{"compound": "hexagonal ordered Sn0.25Si0.75", "space_group": "P-6m2", "system": "uniaxially strained by +0.5% along [0001]", "method": "PET-OMat-S (machine-learned potential)", "volume [Å³ per atom]": 24}